Simulation summary

r2SCAN with spin–orbit coupling predicts that TlCu₆S₄ [I4/mmm] (r2SCAN-relaxed structure) has a ballistic conductance per area (across the (001) plane) of 0.0944 ×10¹⁵ S/m², a ballistic conductance per area (across the (100) plane) of 0.265 ×10¹⁵ S/m², a ballistic conductance per area (across the (110) plane) of 0.233 ×10¹⁵ S/m², a ballistic conductance per area (across the (101) plane) of 0.262 ×10¹⁵ S/m² and a ballistic conductance per area (across the (111) plane) of 0.232 ×10¹⁵ S/m².
PBE0-D3(BJ)/SMD//B3LYP-D4 gives the aqueous cleavage of the Ge-Si bond of GeH2(OH)-SiH3 (a cluster model of SiGe) by F⁻ (3 further explicit waters, etchant at 1 mol/L, an alternative to the lowest path found, direct path with no adduct) (remark: this method missed its lab check; rough, as a constrained structure stands in for a saddle; ωB97M-V's barriers for Ge and SiGe are far above those from measured etch rates) a Gibbs energy barrier at 25 °C (largest rise from the reactants or any minimum reached first) of 139.8 kJ/mol.
r²SCAN gives oxygen vacancy in amorphous In–Ga–Zn–O (In:Ga:Zn = 3:1:2) (average for O sites with 1 In, 1 Ga and 1 Zn nearest neighbors) (remark: a learned potential made the glass; not checked against measurements) an energy relative to the average O site (charge +2) of 0.08 eV.
HSE06//r2SCAN+rVV10 predicts that the removal of one surface atom as AlF3(g) on AlN(10-10), with one NH2 on each top Al and one H on each top N, after replacing 6.5 NH2 per nm² by F (0.93 nm² slab cell) (remark: not checked against measurements; an upper bound) has a removal energy (at the easiest site found, with any ligands taken from the surface) of 7.20 eV.
harmonic transition-state theory on RPBE//rev-vdW-DF2 predicts that Ru(C₂H₅)Cl₃* → RuCl₃* + C₂H₅* on Al-terminated RuAl(100) has a log10 of the forward rate constant in s⁻¹ (200 °C) of 0.8, a log10 of the forward rate constant in s⁻¹ (300 °C) of 3.1 and a log10 of the forward rate constant in s⁻¹ (400 °C) of 4.7.
ωB97M-V without VV10//ωB97X-D3(BJ) predicts that gaseous Zn(OMe) (name: methoxozinc) has a dipole moment of 1.64 D.
ωB97M-V/SMD//B3LYP-D4 with 12 explicit outer waters plus a DLPNO-CCSD(T) correction found without them predicts that the formation of [NbO(H₃SiO₄)(OH)₂(H₂O)₂] and H₂O from [NbO(OH)₃(H₂O)₂] and H₄SiO₄ in aqueous solution (ligand, in any protonation state: silicate) (remark: not checked against measurements, and ωB97M-V/SMD's mean absolute error on binding constants is 1.8 log units) has a log10 of the equilibrium constant at 25 °C of 2.9.
rev-vdW-DF2 gives the reaction Ni(CH3CH(CH3)NCHCHNC(CH3)CH3)(iPr-dad)* → Ni(iPr-dad)* + CH3CH(CH3)NCHCHNC(CH3)CH3* on Al/Ni-terminated NiAl(110) (iPr-dad: 1,4-diisopropyl-1,4-diazabutadiene) (remark: this method missed its lab check; the barrier may be far too high, as the path may not begin at the reactant's lowest pose) an activation barrier from the adsorbed reactant of 0.93 eV.
ωB97M-V/SMD//B3LYP-D4 with no outer waters predicts that the aqueous conversion of [Zn(C3H2O4)(H2O)4] (octahedral, singlet, ligand bound by 2 carboxyl O) to [Zn(C3H2O4)(H2O)3] (trigonal bipyramidal, singlet, ligand bound by 2 carboxyl O) (balanced by liquid water; ligand, in any protonation state: malonate) (remark: not checked against measurements) has a standard Gibbs energy change at 25 °C of 2.9 kJ/mol.
transition-state theory on optB88-vdW//r2SCAN+rVV10 gives the reaction Hf(NO3)4 → Hf(NO3)3* + NO3* on amorphous Al2O3 with 7.2 OH per nm² (1.11 nm² cell, gas at 10 Pa) (remark: r2SCAN+rVV10 missed its lab check on sticking probabilities; a lower path may exist; includes a surface proton's move; one patch of a glass that a learned potential made; other bonds change too; the product can fall back, so it assumes a further step that takes 1 s; the slab has a lower form; with estimated vibrations) a log10 of the net rate per site in s⁻¹, ignoring competing reactions (150 °C) of -8.0, a log10 of the net rate per site in s⁻¹, ignoring competing reactions (250 °C) of -5.7, a log10 of the net rate per site in s⁻¹, ignoring competing reactions (350 °C) of -4.8 and a log10 of the net rate per site in s⁻¹, ignoring competing reactions (450 °C) of -5.0.
rev-vdW-DF2 gives CCCHCO_ads on copper (111) (remark: this method missed its lab check) a formation energy (against CH4(g), H2O(g) and H2(g)) of 7.61 eV.
PBE0-D3(BJ)//ωB97X-D3(BJ) predicts that the reactant complex of the gas-phase protolysis Rh(Me-amd)(CO)2 + HCOOH → Rh(HCOO)(CO)2 + HMe-amd (singlet; HMe-amd: N,N'-dimethylacetamidine, Me-amd: N,N'-dimethylacetamidinate) (remark: not checked against measurements) has an enthalpy at 298 K relative to the separated reactants of -47.7 kJ/mol.
r2SCAN-D4//ωB97X-D3(BJ) gives the gas-phase dissociative ionization e⁻ + BEt2 → BEt + C2H5⁺ + 2 e⁻ (remark: not checked against measurements) a thermochemical threshold energy at 0 K of 11.57 eV.
DD-PBE0 predicts that a water molecule taken up intact or as two OH groups by an amorphous oxide of indium, gallium and zinc in the atomic ratio 1:3:2 (remark: a learned potential made the glass; not checked against measurements, and a related check on crystals missed) has a standard deviation over sites beside voids of the energy as two hydroxyls less that as the whole molecule of 0.44 eV.
r2SCAN+rVV10 predicts that an antiparallel bilayer of ZrSe2 on GaSe sliding from AbbA BaC to AbbA CbA stacking (site letters run upward, cations lowercase and anions uppercase, layers constrained to equal in-plane lattice constants) (remark: not checked against measurements; the shear stress is rough) has a peak interlayer shear stress (out of AbbA CbA stacking) of 380 MPa.
rev-vdW-DF2 gives the sublimation Ga2(C2H7N2)2H4(s) → Ga2(C2H7N2)2H4(g) (C2H7N2 has SMILES CN(C)[NH-]) (molecular crystal, space group Cc, 2 formula units per primitive cell) (remark: this method missed its lab check on differences between like compounds; probably too high, as the crystal has no thermal expansion or disorder) a sublimation entropy at 298 K and 1 bar of 210 J/(mol K).
RPBE//r2SCAN+rVV10 gives the reaction Si-H* + SiH(NMe2)3 → Si-SiH(NMe2)2* + HNMe2 (ligand exchange on a hydrogen-ended surface) on Si(100)-(2×1), with one H on each dimer atom (1.18 nm² cell) (remark: not checked against measurements) an activation barrier (from the adsorbed state) of 1.41 eV, a transition-state energy (relative to the separated reactants) of 1.79 eV, a reverse barrier (from the adsorbed products) of 0.91 eV and an overall barrier (largest rise from any state to a later one, desorption included) of 1.79 eV.
B2GP-PLYP-D3(BJ)//ωB97X-D3(BJ) predicts that bond scission in a free Co(CO)₂(NO)(OH₂) molecule to form Co(CO)(NO)(OH₂) and CO (remark: not checked against measurements) has a bond dissociation energy at 0 K of 1.53 eV.
r2SCAN+rVV10 gives 4-atom Au cluster supported on α-cristobalite SiO₂(101) with a single-silanol density of 4.9 nm⁻² (without surface reaction) (remark: this method missed its lab check; may include a change of the surface itself) an energy of the heaped or upright form less the flat-lying form of -0.19 eV.
GGA-PBEsol predicts that zincblende GaN with 8.33% Gd cation substitution (fully relaxed Ga₄₄Gd₄N₄₈ supercell, one special quasi-random structure) (remark: not checked against measurements) has a lattice constant a of 4.563 Å.
ωB97X-D3(BJ) gives gaseous BO(OH)⁺ (doublet, cation of: hydroxooxoboron) a zero-point energy of 0.502 eV.
GGA-PBEsol gives an adsorbed platinum cluster of 5 atoms on the clean Ta-terminated θ-TaN(0001) surface (lowest-energy flat-lying configuration) a shortest Pt-Pt distance within the cluster of 2.84 Å, a shortest distance to a surface Ta atom of 2.53 Å, a net Bader charge on the cluster of -4.11 e, a net Hirshfeld spin moment on the cluster of 0.0 μB and an adhesion energy against the free cluster frozen in this shape (positive if bound) of 29.73 eV.
r²SCAN gives an O-vacancy center plus extra F in the near-interface region of the Si₄O₅N₂/Si(001) structure (0.3 angstroms inside the Si₄O₅N₂ (amorphous) from interface 1) (remark: one site in one model; its depth differs with its charge; not checked against measurements) a binding energy (positive if bound) relative to interstitial F 4.7 Å into the amorphous Si4O5N2 (Fermi level at the VBM of Si) of 1.24 eV.
r2SCAN with semicore states gives an O atom (bonded to 2 Ga and 1 Zn at 1.84 to 1.96 Å) in amorphous InGaZnO4 (cooled at 270 K/ps) (defect-free, quenched sample 2) (remark: such values missed their lab check; a learned potential made the glass) a quadrupole coupling C_Q of ¹⁷O of 4.75 MHz.